{"formula": "CaSnN2", "sg": "R-3m", "xc": "PET-OMAD-S (machine-learned potential)", "enthalpy of formation [eV atom⁻¹]": -0.61}
{"formula": "Ir2MgO6", "sg": "P4_2/mnm", "xc": "DFT-LDA", "remark": "doubtful: it includes the strain energy of another functional's geometry", "enthalpy of formation [eV atom⁻¹]": -1.59}
{"formula": "Au2Pt3", "sg": "R-3m", "xc": "DFT (PBEsol)", "enthalpy of formation [eV atom⁻¹]": 0.04}
{"formula": "Al3IrHf2", "sg": "P6_3/mmc", "xc": "DFT-LDA", "remark": "doubtful: it includes the strain energy of another functional's geometry", "enthalpy of formation [eV atom⁻¹]": -0.71}
{"formula": "Mg3CdPt6Si2", "sg": "R3m", "xc": "SevenNet-0 (machine-learned potential)", "enthalpy of formation [eV atom⁻¹]": -0.76}
{"formula": "Tl4Cs4Te4SeS", "sg": "P-1", "xc": "optB88-vdW", "remark": "doubtful: it includes the strain energy of another functional's geometry", "enthalpy of formation [eV atom⁻¹]": -0.81}
{"formula": "Ba2SnBiO6", "sg": "Fm-3m", "xc": "AM05", "remark": "doubtful: it includes the strain energy of another functional's geometry", "enthalpy of formation [eV atom⁻¹]": -1.93}
{"formula": "VFe5C2", "sg": "P21", "xc": "DFT (PBEsol)", "enthalpy of formation [eV atom⁻¹]": -0.15}
{"formula": "Ta2Zr4C5", "sg": "C2/m", "xc": "BLYP", "remark": "doubtful: it includes the strain energy of another functional's geometry", "enthalpy of formation [eV atom⁻¹]": -0.90}
{"formula": "Ni6VNb", "sg": "P-6m2", "xc": "mBEEF", "enthalpy of formation [eV atom⁻¹]": -0.24}
{"formula": "Al4GaCu7", "sg": "P-1", "xc": "r2SCAN meta-GGA", "enthalpy of formation [eV atom⁻¹]": -0.18}
{"formula": "TiPt4Si3", "sg": "Cmm2", "xc": "DFT-LDA", "remark": "doubtful: it includes the strain energy of another functional's geometry", "enthalpy of formation [eV atom⁻¹]": -0.62}
{"formula": "AlZrHf2N", "sg": "Cmc2_1", "xc": "HSE06 hybrid DFT", "enthalpy of formation [eV atom⁻¹]": -1.04}
{"formula": "Ga3AlIn2Te5Se", "sg": "Cm", "xc": "DFT-LDA", "remark": "doubtful: it includes the strain energy of another functional's geometry", "enthalpy of formation [eV atom⁻¹]": -0.34}
{"formula": "Ni5SiSe2", "sg": "I4/mmm", "case": "two-dimensional crystal, 1L", "xc": "DFT-LDA", "remark": "doubtful: it includes the strain energy of another functional's geometry", "enthalpy of formation [eV atom⁻¹]": -0.43}
{"formula": "η-Ta2N3", "sg": "Pnma", "xc": "GAM", "remark": "doubtful: it includes the strain energy of another functional's geometry", "enthalpy of formation [eV atom⁻¹]": -0.29}